DFT results

formula; symmetry; system; method; calculated direct band gap [eV]
SnSi5C6; P3m1; -; HSE06@PBE; 3.436
cubic ordered K1.5Li0.5O; Pn-3m; P = 4 GPa; DFT-PBEsol; 1.879